At the DFT (r2SCAN) level, an O atom (bonded to 3 Ga; 3.05 Å from the defect) at an O vacancy holding one H (charge +1; as H on metal; the missing O was bonded to 3 Ga; nearest metals Ga at 1.5 Å, Ga at 1.9 Å, Ga at 3.4 Å, Ga at 3.6 Å and Ga at 3.6 Å) in amorphous indium gallium oxide with an atomic In:Ga ratio of 1:5 (remark: not checked against measurements; a learned potential made the glass; includes a lasting rearrangement of the glass; without the cell's charged background, about 0.2 eV higher per unit of positive charge; with the core hole its sign may differ) shows an initial-state O 1s binding energy relative to the average for oxygen in the defect-free film of 0.38 eV and an initial-state contribution to the O 1s binding energy shift, referenced to the same atom with no defect present of 0.08 eV.

According to DFT (r2SCAN), an O atom (bonded to 2 In and 1 Ga; 2.91 Å from the defect) at an O vacancy holding two H (charge +2; as one H on metal and a hydroxyl; the missing O was bonded to 2 In and 2 Ga; nearest metals Ga at 1.8 Å, Ga at 1.9 Å, In at 2.7 Å, In at 3.2 Å and Ga at 3.5 Å) in amorphous indium gallium oxide with an atomic In:Ga ratio of 2:1 (remark: not checked against measurements; a learned potential made the glass; includes a lasting rearrangement of the glass; without the cell's charged background, about 0.2 eV higher per unit of positive charge; with the core hole its sign may differ) has an initial-state O 1s binding energy relative to the average for oxygen in the defect-free film of 0.32 eV and an initial-state contribution to the O 1s binding energy shift, referenced to the same atom with no defect present of 0.04 eV.

At the DFT (r2SCAN) level, an O atom (bonded to 1 In, 1 Ga and 1 Zn; 2.80 Å from the defect) at an O vacancy with one H 2.4 Å away (charge -1; as H on metal; the missing O was bonded to 2 Ga and 1 Zn; the metals nearest to the vacant site are Zn at 1.4 Å, Ga at 1.4 Å, Ga at 2.0 Å, Zn at 3.4 Å and Zn at 3.7 Å) in a-InGaZnO4 obtained at a quenching rate of 3 K ps⁻¹ (remark: not checked against measurements; a learned potential made the glass; it may ionize in a larger cell; metals trap two of the electrons, and in HSE06 such forms are almost never as stable as charge +1; without the cell's charged background, about 0.2 eV higher per unit of positive charge; with the core hole its sign may differ) shows an initial-state O 1s binding energy relative to the average for oxygen in the defect-free film of -0.29 eV and an initial-state contribution to the O 1s binding energy shift, referenced to the same atom with no defect present of -0.23 eV.

According to DFT (r2SCAN), an O atom (bonded to 4 Zn; to 5 Zn without the defect; 2.29 Å from the defect) at an O vacancy (charge +2; the missing O was bonded to 4 Zn; nearest metals Zn at 1.8 Å, Zn at 1.9 Å, Zn at 2.0 Å, Zn at 2.1 Å and Zn at 3.0 Å) in amorphous In-Zn oxide (In:Zn = 1:3) (remark: not checked against measurements; a learned potential made the glass; without the cell's charged background, about 0.2 eV higher per unit of positive charge; with the core hole its sign may differ) has an initial-state O 1s binding energy relative to the average for oxygen in the defect-free film of 0.03 eV and an initial-state contribution to the O 1s binding energy shift, referenced to the same atom with no defect present of 0.29 eV.

At the DFT (r2SCAN) level, an O atom (bonded to 3 In and 1 Zn; 3.95 Å from the defect) at interstitial H (charge -1; as H on metal; nearest metals Zn at 1.8 Å, In at 1.9 Å, Zn at 2.3 Å, Zn at 2.9 Å and In at 3.5 Å) in amorphous indium zinc oxide with an atomic In:Zn ratio of 2:1 (remark: not checked against measurements; a learned potential made the glass; usually not the lowest form at this charge; without the cell's charged background, about 0.2 eV higher per unit of positive charge; with the core hole its sign may differ) shows an initial-state O 1s binding energy relative to the average for oxygen in the defect-free film of 0.29 eV and an initial-state contribution to the O 1s binding energy shift, referenced to the same atom with no defect present of 0.03 eV.

At the DFT (r2SCAN) level, an O atom (bonded to 2 In and 1 Ga; 3.19 Å from the defect) at an O vacancy (charge +2; the missing O was bonded to 1 Ga and 3 Zn; nearest metals Zn at 2.4 Å, Zn at 2.5 Å, Zn at 2.6 Å, Ga at 2.7 Å and In at 3.1 Å) in amorphous In-Ga-Zn oxide (In:Ga:Zn = 3:2:1) (remark: not checked against measurements; a learned potential made the glass; without the cell's charged background, about 0.2 eV higher per unit of positive charge; with the core hole its sign may differ) shows an initial-state O 1s binding energy relative to the average for oxygen in the defect-free film of -0.17 eV and an initial-state contribution to the O 1s binding energy shift, referenced to the same atom with no defect present of 0.00 eV.

At the DFT (r2SCAN) level, an O atom (bonded to 2 In and 2 Ga; 3.90 Å from the defect) at interstitial H (charge +1; as a hydroxyl; nearest metals Zn at 2.4 Å, Ga at 2.4 Å, In at 2.6 Å, In at 2.6 Å and In at 2.7 Å) in amorphous In-Ga-Zn oxide (In:Ga:Zn = 1:2:1) (remark: not checked against measurements; a learned potential made the glass; without the cell's charged background, about 0.2 eV higher per unit of positive charge; with the core hole its sign may differ) shows an initial-state O 1s binding energy relative to the average for oxygen in the defect-free film of 0.99 eV and an initial-state contribution to the O 1s binding energy shift, referenced to the same atom with no defect present of 0.19 eV.

According to DFT (r2SCAN), an O atom (bonded to 1 In, 1 Ga and 2 Zn; 3.73 Å from the defect) (the lower in shift of 2 such) at an O vacancy (charge +2; the missing O was bonded to 2 In and 1 Zn; nearest metals In at 1.7 Å, In at 2.4 Å, Zn at 2.8 Å, Ga at 3.1 Å and Zn at 3.5 Å) in amorphous InGaZnO_x (In/Ga/Zn molar ratio 2/1/2) (remark: not checked against measurements; a learned potential made the glass; without the cell's charged background, about 0.2 eV higher per unit of positive charge; with the core hole its sign may differ) has an initial-state O 1s binding energy relative to the average for oxygen in the defect-free film of -0.15 eV and an initial-state contribution to the O 1s binding energy shift, referenced to the same atom with no defect present of -0.21 eV.

At the DFT (r2SCAN) level, an O atom (bonded to 4 In; 3.21 Å from the defect) at interstitial H (charge -1; as H on metal; nearest metals In at 1.7 Å, In at 2.1 Å, In at 2.9 Å, Ga at 3.0 Å and In at 3.6 Å) in amorphous indium gallium oxide with an atomic In:Ga ratio of 3:1 (remark: not checked against measurements; a learned potential made the glass; usually not the lowest form at this charge; includes a lasting rearrangement of the glass; without the cell's charged background, about 0.2 eV higher per unit of positive charge; with the core hole its sign may differ) shows an initial-state O 1s binding energy relative to the average for oxygen in the defect-free film of -0.14 eV and an initial-state contribution to the O 1s binding energy shift, referenced to the same atom with no defect present of -0.01 eV.

At the DFT (r2SCAN) level, an O atom (bonded to 4 Zn; 3.44 Å from the defect) at an O vacancy holding one H (charge +1; as H on metal; the missing O was bonded to 4 Zn; nearest metals Zn at 1.7 Å, Zn at 2.0 Å, Zn at 2.2 Å, Zn at 2.7 Å and Zn at 3.2 Å) in amorphous Ga-Zn oxide (Ga:Zn = 1:2) (remark: not checked against measurements; a learned potential made the glass; without the cell's charged background, about 0.2 eV higher per unit of positive charge; with the core hole its sign may differ) shows an initial-state O 1s binding energy relative to the average for oxygen in the defect-free film of -0.04 eV and an initial-state contribution to the O 1s binding energy shift, referenced to the same atom with no defect present of -0.14 eV.

According to DFT (r2SCAN), an O atom (neighbours Ga at 1.84 Å (which has 4 O), Zn at 1.87 Å (4 O), Ga at 1.93 Å (3 O); 2.63 Å from the defect) at an O vacancy holding one H (charge -1; as H on metal; the missing O was bonded to 2 Ga and 2 Zn; nearest metals Zn at 1.8 Å, Zn at 2.2 Å, Ga at 2.7 Å, Ga at 3.1 Å and Ga at 3.4 Å) in amorphous InGaZnO_x (In/Ga/Zn molar ratio 1/3/6) (remark: not checked against measurements; a learned potential made the glass; it may ionize in a larger cell; metals trap two of the electrons, and in HSE06 such forms are almost never as stable as charge +1; without the cell's charged background, about 0.2 eV higher per unit of positive charge; with the core hole its sign may differ) has an initial-state O 1s binding energy relative to the average for oxygen in the defect-free film of 0.05 eV and an initial-state contribution to the O 1s binding energy shift, referenced to the same atom with no defect present of -1.00 eV.

At the DFT (r2SCAN) level, an O atom (neighbours Ga at 1.85 Å (which has 4 O), Ga at 1.86 Å (4 O), Ga at 1.96 Å (5 O); 3.0 Å from the defect) at an O vacancy (charge +2; the missing O was bonded to 3 Ga; nearest metals Ga at 2.2 Å, Ga at 2.6 Å, Ga at 2.6 Å, Ga at 3.1 Å and Ga at 3.2 Å) in amorphous indium gallium oxide with an atomic In:Ga ratio of 1:2 (remark: not checked against measurements; a learned potential made the glass; includes a lasting rearrangement of the glass; without the cell's charged background, about 0.2 eV higher per unit of positive charge; with the core hole its sign may differ) shows an initial-state O 1s binding energy relative to the average for oxygen in the defect-free film of 0.48 eV and an initial-state contribution to the O 1s binding energy shift, referenced to the same atom with no defect present of 0.74 eV.